First-principles data

Ag2SiS3 (#36) / r2SCAN / bulk over shear modulus 3.85 / longitudinal sound speed 4.16 km/s / transverse sound speed 1.83 km/s / mean sound speed 2.06 km/s / Debye temperature 222 K / minimum lattice thermal conductivity 0.57 W/(m K)
Ga2CuIr4Cr (#123) / r2SCAN (remark: metallic, and in good metals electrons carry most of the heat) / bulk over shear modulus 2.44 / longitudinal sound speed 5.00 km/s / transverse sound speed 2.57 km/s / mean sound speed 2.88 km/s / Debye temperature 361 K / minimum lattice thermal conductivity 1.0 W/(m K)